FeIr7 (Fm-3m)
functional: SevenNet-l3i5 (machine-learned potential)
remark: not the ground state
longitudinal wave velocity of the polycrystalline aggregate: 4.933 km s⁻¹
transverse sound velocity vt of the polycrystalline aggregate: 2.537 km s⁻¹
elastic Debye temperature θD: 348.9 K

Y2Ru4Ge2AsP (Amm2)
functional: PBEsol
remark: doubtful: it relaxed to a cell whose proportions differ from the given one's by over 8%
longitudinal wave velocity of the polycrystalline aggregate: 5.741 km s⁻¹
transverse sound velocity vt of the polycrystalline aggregate: 3.187 km s⁻¹
elastic Debye temperature θD: 413.1 K

Ca2AlVO6 (Fm-3m)
functional: PET-MAD-S 1.6 (machine-learned potential)
longitudinal wave velocity of the polycrystalline aggregate: 9.358 km s⁻¹
transverse sound velocity vt of the polycrystalline aggregate: 5.472 km s⁻¹
elastic Debye temperature θD: 829.1 K

Al2Ga2GeSb2Te (C2)
functional: PBEsol
longitudinal wave velocity of the polycrystalline aggregate: 4.374 km s⁻¹
transverse sound velocity vt of the polycrystalline aggregate: 2.482 km s⁻¹
elastic Debye temperature θD: 271.6 K

Ti6AuPd (Pm-3)
functional: EAM (force field)
longitudinal wave velocity of the polycrystalline aggregate: 4.420 km s⁻¹
transverse sound velocity vt of the polycrystalline aggregate: 1.600 km s⁻¹
elastic Debye temperature θD: 206.5 K

V4Cr3Fe (C2)
functional: PBEsol
longitudinal wave velocity of the polycrystalline aggregate: 7.197 km s⁻¹
transverse sound velocity vt of the polycrystalline aggregate: 3.705 km s⁻¹
elastic Debye temperature θD: 543.3 K

ZrNbAlGa3 (R3m)
functional: PBEsol
longitudinal wave velocity of the polycrystalline aggregate: 5.808 km s⁻¹
transverse sound velocity vt of the polycrystalline aggregate: 3.352 km s⁻¹
elastic Debye temperature θD: 440.2 K

Cs2Rb2Au2AsP (Pm)
functional: PBEsol
longitudinal wave velocity of the polycrystalline aggregate: 2.183 km s⁻¹
transverse sound velocity vt of the polycrystalline aggregate: 1.070 km s⁻¹
elastic Debye temperature θD: 111.8 K